First-principles data

## Mn$_{4}$AuAl (P4/mmm)
r2SCAN results
maximum magnetic moment on an individual atom: 3.86 μB
saturation magnetic polarisation J$_{s}$: 0.00 T
absolute spin polarisation at the Fermi level: 0.0 %
ferromagnetic stabilization energy relative to the lowest competing magnetic order: -197 meV per magnetic atom

## Ba$_{2}$SrV$_{2}$O$_{8}$ (R$\bar{3}$m)
r2SCAN results
calculated band gap: 4.2 eV

## Ti2PbBi (P-6m2)
r2SCAN results
magnetic moment per atom: 0.0 Bohr magnetons per atom

## CrCoB (Pnma), no spin
r2SCAN results
volume per atom: 9 Å³/atom

## K$_{2}$CuMnF$_{6}$ (P4/mbm)
PBE+U results
maximum magnetic moment on an individual atom: 4.20 μB
saturation magnetic polarisation J$_{s}$: 0.31 T
ferromagnetic stabilization energy relative to the lowest competing magnetic order: -62 meV per magnetic atom

## SrZnTl (P6$_{3}$/mmc)
r2SCAN results
shear modulus μ: 26 GPa
Young's modulus: 64 GPa

## CsCuFe$_{2}$S$_{4}$ (Cm)
r2SCAN results
magnetic moment per atom: 0.0 Bohr magnetons per atom

## MnCuH2 (P4/mmm)
r2SCAN results
ΔH$_{f}$: 0.1 eV atom⁻¹